Calculated properties

wurtzite AlN in P63mc, Ge on Al's site next to a vacancy of N, charge -3, spin 1/2, about Cs symmetry, nucleus: Al with 3 N at 1.90 to 1.93 Å and 1 Ge at 2.34 Å, 2.34 Å from the atom with the most spin, mean of 2 alike
functional: PBEsol on HSE06 geometries
remark: the isotropic part lacks core polarization
isotropic ²⁷Al HFCC: 100 MHz
b(²⁷Al) = (A∥ − A_iso)/2: 8.79 MHz

sapphire (aluminum(III) oxide), Ta-for-Al substitution, charge +1, spin 1/2, about C1 symmetry, nucleus: Al with 6 O at 1.84 to 1.99 Å, 3.54 Å from the atom with the most spin
functional: r2SCAN on HSE06 geometries
remark: the isotropic part lacks core polarization
isotropic ²⁷Al HFCC: 25.6 MHz
b(²⁷Al) = (A∥ − A_iso)/2: 1.70 MHz